- C12H8CaN2O6 (P21/c): r2SCAN+rVV10 bulk-to-shear modulus ratio 2.84, speed of sound (longitudinal) 4.55 km s⁻¹, transverse sound velocity 2.23 km s⁻¹, Debye sound velocity vD 2.50 km s⁻¹, θ_Debye 349 K, glass limit of κ_lat 1.1 W m-1 K-1